Crystal  Symmetry  Functional  Result
Cl4 I2 Rb2 U1  I4/mmm  r2SCAN+U  cell volume per atom 38 A^3/atom
RhPdPt  Pmmn  r2SCAN  N(E$_F$) with SOC 1.49 per eV per atom
Sr$_3$Pt$_7$Zn$_2$  R$\bar{3}$m  r2SCAN  Sr 4d partial density of states at the Fermi level per eV per Sr atom 0.25; Pt 5d partial density of states at the Fermi level per eV per Pt atom 0.39; Zn 3d partial density of states at the Fermi level per eV per Zn atom 0.011
Ag4HgSi2S7  Cc  r2SCAN  mean Bader basin volume V$_{Bader}$ of Ag 21.3 Å3; mean Bader basin volume V$_{Bader}$ of Hg 24.4 Å3; mean Bader basin volume V$_{Bader}$ of Si 6.0 Å3; mean Bader basin volume V$_{Bader}$ of S 26.2 Å3
C$_8$H$_8$Cl$_2$N$_4$Zn  Ccce  r2SCAN+rVV10  slope of E$_g$ versus pressure -30.1 meV/GPa; theoretical hydrostatic deformation potential of the gap (dE_g/dlnV) 0.54 eV; theoretical direct-gap volume deformation potential a$_V$ 0.54 eV; bulk modulus 18.0 GPa
lithium metaperiodate (LiIO$_4$)  P2$_1$/c  r2SCAN shifted to the HSE06 gap  long-wavelength refractive index 1.77; high-frequency relative permittivity 3.13; n(589 nm) 1.81; optical birefringence (λ → ∞) 0.015; optical anisotropy Δn (589 nm) 0.019; Abbe coefficient 28
Ba5InAl5  P-6m2  r2SCAN  cell volume per atom 33 A^3/atom
Li$_2$PbTeO$_6$  R3  r2SCAN  formation energy relative to the convex hull 9 meV/atom; cohesive energy E$_c$ 3.99 eV atom⁻¹; ρ 6.77 g/cm3; formation energy with SOC -1.426 eV atom⁻¹
La2YBi3  I4/mmm  r2SCAN+rVV10  lanthanum 5d occupation number per atom 2.0; lanthanum 4f occupation number per atom 0.2; centroid of the occupied La 4f PDOS (E$_F$ = 0) -1.26 eV; yttrium 4d occupation number per atom 1.8; bismuth 6s occupation number per atom 1.6; centroid of the occupied Bi 6s PDOS (E$_F$ = 0) -10.39 eV
Rb2SeO3  P321  r2SCAN  density-of-states mass of conduction electrons 2.5 m_0; effective DOS N$_c$ (T = 300 K) 9.7e+19 cm^-3; energy separation between the two lowest conduction bands 0.50 eV; effective hole mass 5.7 m_0; hole DOS mass m$_{dh}$ 4.9 m_0; VB effective density of states at 300 K 2.7e+20 cm^-3
LiCo$_2$O$_4$  P2/m  r2SCAN+U  net magnetization 0.0 μB/atom
tin tetrafluoride (SnF$_4$)  I4$_1$/amd  r2SCAN shifted to the HSE06 gap  optical absorption edge at 1 μm⁻¹ (direct transitions only) 5.78 eV; theoretical absorption edge offset above E$_g$ 0.05 eV; optical absorption edge at 10 μm⁻¹ (direct transitions only) 6.69 eV; coefficient of direct absorption for 589 nm light 0.00 per μm; ideal solar conversion efficiency of a 0.5 micron thick PV cell without phonon-assisted absorption 0.0 %
Ba3ZrNb4O15  P4bm  r2SCAN  EFG tensor eigenvalue V$_{zz}$ for Zr -11.8 ×10²¹ V/m²; η of the EFG at Zr 0.66; magnitude of the Zr quadrupole coupling constant 50.4 MHz; highest nuclear quadrupole resonance frequency of zirconium 14.1 MHz; EFG tensor eigenvalue V$_{zz}$ for Nb -9.29 ×10²¹ V/m²; η of the EFG at Nb 0.04
Sr2Au3ZnGe4  P-4m2  r2SCAN  CIELAB lightness L* 73; color coordinate a* 1; CIE b* -2; C*$_{ab}$ 3
MnP3O9  Pccn  r2SCAN+U shifted to the HSE06 gap  optical absorption edge at 1 μm⁻¹ (direct transitions only) 3.38 eV; theoretical absorption edge offset above E$_g$ 0.24 eV; optical absorption edge at 10 μm⁻¹ (direct transitions only) 4.35 eV; coefficient of direct absorption for 589 nm light 0.00 per μm; ideal solar conversion efficiency of a 0.5 micron thick PV cell without phonon-assisted absorption 1.6 %
Ba$_2$Pt$_6$SiAs  R$\bar{3}$m  r2SCAN  Im ε$_{inter}$ at ħω = 3 eV 13; Im ε$_{inter}$ at ħω = 5 eV 5.9
Ba$_2$CuUO$_6$  I4/mmm  r2SCAN shifted to the HSE06 gap  optical absorption edge at 1 μm⁻¹ (direct transitions only) 3.25 eV; theoretical absorption edge offset above E$_g$ 0.10 eV; optical absorption edge at 10 μm⁻¹ (direct transitions only) 4.15 eV; coefficient of direct absorption for 589 nm light 0.00 per μm; ideal solar conversion efficiency of a 0.5 micron thick PV cell without phonon-assisted absorption 1.9 %
Tl$_2$PbIn$_2$Br$_6$  C2/m  r2SCAN+rVV10  formation energy relative to the convex hull 63 meV/atom; cohesive energy E$_c$ 2.85 eV atom⁻¹; ρ 5.41 g/cm3; formation energy with SOC -0.791 eV atom⁻¹
Cr$_2$CoIr$_5$  Amm2  r2SCAN  N(E$_F$) with SOC 0.76 per eV per atom; E$_{coh}$ (SOC) 5.61 eV atom⁻¹
YAg5  F-43m  r2SCAN  incompressibility 94 GPa
Cs$_2$PaO$_4$  I4/mmm  r2SCAN  N(E$_F$) with SOC 0.51 per eV per atom
α-NaHg  -  r2SCAN  Im ε$_{inter}$ at ħω = 3 eV 12; Im ε$_{inter}$ at ħω = 5 eV 2.6
NaErS$_2$  R$\bar{3}$m  r2SCAN  hole effective mass in the ab plane 0.69 m_0; hole eff. mass (c direction) 3.4 m_0
InTa$_6$Cl$_{18}$  R$\bar{3}$  r2SCAN  VBM-referenced center of mass of the occupied Cl 3p partial DOS -4.67 eV